Simulation summary

| Formula | Case | Functional | Remark | Result |
|---|---|---|---|---|
| surface-hydroxylated (-111)-oriented monoclinic HfO2 carrying 2.3 terminally bound and 2.3 bridged OH per nm² | (cyclopentadienyl)tris(dimethylamido)hafnium adsorbed, A = 1.31 nm², P = 10 Pa | transition-state theory on optB88-vdW//r2SCAN+rVV10 | not checked against measurements | log10 of the equilibrium fractional coverage by the intact molecule, ignoring reactions (250 °C) -6.1 |
| (0001) face of ruthenium with atomic oxygen adsorbed in one of every four hcp hollows (2×2 periodicity) | tetrakis(dimethylamido)hafnium adsorbed on a full inhibitor layer of aniline (bound by aniline → C6H6N* + ½ H2; 4.0 per nm²), less one molecule per cell,, A = 1.76 nm², P = 10 Pa | transition-state theory on optB88-vdW//r2SCAN+rVV10 | not checked against measurements; with estimated vibrations | log10 of the equilibrium fractional coverage by the intact molecule, ignoring reactions (250 °C) -3.3 |
| clean TiN(100) | MoCl5 adsorbed on a full inhibitor layer of benzoic acid (bound by PhCOOH → C7H5O2* + ½ H2; 5.6 per nm²), less one molecule per cell,, A = 1.78 nm², P = 10 Pa | transition-state theory on rev-vdW-DF2//r2SCAN+rVV10 | not checked against measurements; each molecule is taken to wait as the bound ion; the adsorbed precursor is ionized, so this holds only at about one per cell; with estimated vibrations | log10 of the equilibrium fractional coverage by the intact molecule, ignoring reactions (400 °C) -1.9 |
| bare W(110) | bis(cyclopentadienyl)dimethylhafnium adsorbed on a full inhibitor layer of aniline (bound by aniline → C6H6N* + ½ H2; 2.7 per nm²), less one molecule per cell,, 1.48 nm² cell, gas at 10 Pa | transition-state theory on optB88-vdW//r2SCAN+rVV10 | not checked against measurements; with estimated vibrations | log10 of the equilibrium fractional coverage by the intact molecule, ignoring reactions (250 °C) -3.7 |